Computed values

[rev-vdW-DF2] germanium difluoride [P212121, no. 19], under biaxial strain of -1% in the (100) plane: longest distance from F to its first shell of neighbours = 1.922 Å, strain normal to the (100) plane = 1.634 %
[DFT (PBE)] LiZnF3 [Cmcm], at 4 GPa: longest distance from F to its first shell of neighbours = 2.080 Å, change in volume = -5.852 %
[DFT (PBEsol)] MnNF [Pmn21], -1% uniaxial strain along [001]: longest distance from F to its first shell of neighbours = 2.179 Å, mean transverse strain = 0.217 %
[DFT (PBE)] Cd3F2Br2Cl2 [Fmmm, no. 69], +1% [001] uniaxial strain: longest distance from F to its first shell of neighbours = 2.154 Å, mean transverse strain = -0.262 %
[PBE+D3(BJ)] AgCuF4 [P21/c, no. 14], sheared by +3.6% between the [001] and [010] axes (remark: doubtful): longest distance from F to its first shell of neighbours = 1.869 Å
[DFT (PBE)] LiCoF4 [P21/c, no. 14], -1% [100] uniaxial strain (remark: not the ground state): longest distance from F to its first shell of neighbours = 2.019 Å, mean transverse strain = 0.282 %
[DFT (PBEsol)] LiCu2F5 [Cmcm, no. 63], +1.2% [001] uniaxial strain: longest distance from F to its first shell of neighbours = 2.123 Å, mean transverse strain = -0.291 %
[DFT (PBEsol)] NaLiFe2F6 [Amm2, no. 38], -1% [100] uniaxial strain: longest distance from F to its first shell of neighbours = 2.269 Å, mean transverse strain = 0.317 %
[DFT-LDA] LiFeF3 [Cmc21], +1.2% biaxial strain in the (001) plane: longest distance from F to its first shell of neighbours = 2.077 Å, strain normal to the (001) plane = -1.042 %
[DFT (PBE)] Na5LiF6 [C2/m, no. 12], -0.5% [100] uniaxial strain: longest distance from F to its first shell of neighbours = 2.384 Å, mean transverse strain = 0.126 %
[DFT (PBE)] potassium chromium trifluoride [C2/m, no. 12], under biaxial strain of -1.6% in the (001) plane: longest distance from F to its first shell of neighbours = 2.015 Å, strain normal to the (001) plane = 1.930 %
[r2SCAN+D3(BJ)] PHF2 [P212121], -1% biaxial strain in the (001) plane: longest distance from F to its first shell of neighbours = 1.612 Å, strain normal to the (001) plane = 0.314 %
[DFT (PBE)] MgZnF4 [Cmmm, no. 65]: longest distance from F to its first shell of neighbours = 2.069 Å
[DFT (PBEsol)] CdZnF4 [Cmmm, no. 65], pressurized to 12 GPa: longest distance from F to its first shell of neighbours = 2.164 Å, change in volume = -9.314 %
[DFT (PBE)] orthorhombic strontium fluoride: longest distance from F to its first shell of neighbours = 2.621 Å
[DFT (PBE)] Pb2Zr2N3F3 [Pmmm]: longest distance from F to its first shell of neighbours = 2.329 Å
[r2SCAN meta-GGA] SbFeO2F2 [C2/c], +2% biaxial strain in the (100) plane: longest distance from F to its first shell of neighbours = 2.007 Å, strain normal to the (100) plane = -0.568 %
[DFT (PBEsol)] Sr2CaF6 [Immm, no. 71], pressurized to 10 GPa: longest distance from F to its first shell of neighbours = 2.899 Å, change in volume = -9.761 %
[DFT (PBEsol)] ferruccite (sodium tetrafluoroborate) [Cmcm, no. 63], under biaxial strain of +0.5% in the (100) plane: longest distance from F to its first shell of neighbours = 1.406 Å, strain normal to the (100) plane = -0.190 %
[DFT (PBE)] Ba2CuCrF8 [Fmmm], +0.75% biaxial strain in the (100) plane: longest distance from F to its first shell of neighbours = 1.967 Å, strain normal to the (100) plane = -0.686 %
[PBE+D3(BJ)] Ag5F3I2 [Immm, no. 71]: longest distance from F to its first shell of neighbours = 2.705 Å
[r2SCAN+D3(BJ)] AuO2F6 [P-1, no. 2], under biaxial strain of +3% in the (001) plane: longest distance from F to its first shell of neighbours = 1.920 Å, strain normal to the (001) plane = -2.986 %